Computed values

compound & symmetry & theory & formation energy [eV/atom] \\
\hline
GaAlSe2 & I4/mcm & MACE-MPA-0 (machine-learned potential) & -0.6 \\
hexagonal KErS$_2$ & P6$_3$/mmc, hexagonal & PET-OMat-S (machine-learned potential) & -1.9 \\